First-principles data

At the r2SCAN+rVV10 level, t-phase Hf<sub>0.5</sub>Zr<sub>0.5</sub>O<sub>2</sub> (P42/nmc) with 9.38% Cd (cation-site basis) and 4.69% compensating O vacancies (O-site basis) (σ = 0, single SQS configuration, Zr<sub>15</sub>Hf<sub>14</sub>Cd<sub>3</sub>O<sub>61</sub>) (remark: this method missed its lab check; the tetragonal cell is distorted, and is tetragonal only on average; the cell is held, and may deform if free) shows a mean static permittivity (at fixed strain) of 36.2, a lowest principal static permittivity (at fixed strain) of 24.2, a middle principal static permittivity (at fixed strain) of 32.0 and a highest principal static permittivity (at fixed strain) of 52.6.
At the HSE level, a K atom occupying a Ga lattice site in GaN (gallium nitride) shows an emission width at 300 K (electron capture at charge -1) of 0.50 eV.